Computed values

Q: What does r2SCAN meta-GGA give for the (10-10) surface of Mn2ZnO6 (P-31m) (12.4 Å film)?
A: The surface energy is 0.34 J/m².

Task: estimate the SevenNet-l3i5 (machine-learned potential) result for the (110) facet of Pt10GeSi4 (No. 12) (10.7-Å-thick slab).
Answer: surface energy 1.56 J/m²